First-principles data

Within one-shot HSE06 on r2SCAN+rVV10 orbitals and geometries, a T-phase (P42/nmc) HfO2 (101) film with 5 layers of metal ions and vacuum on both sides (indexed with a = 3.6 Å, b = 3.6 Å, c = 5.2 Å, coverage of 2 H2O per 45 Å² on each surface) (remark: this method missed its lab check; it may have no barrier to the lower form; sensitive to the arrangement of H; only metastable; the k-mesh can miss a band edge) is found to have an ionization energy from the bulk VBM averaged over both surfaces of 8.09 eV.